fluorinated α-Al2O3(0001), with 15.3 bridging F per nm², etch step *AlF3 + *O + HF(g) + HF(g) → *AlF3-F + *O-H + HF(g) (HF splitting its H-F bond over AlF3 and O, with a second HF as the proton's relay), 1.37 nm² cell by r²SCAN+rVV10 (remark: a surface atom is also pulled from its site) → d(Al–F) of the new bond in the product 1.62 Å, d(O–H) of the new bond in the product 0.97 Å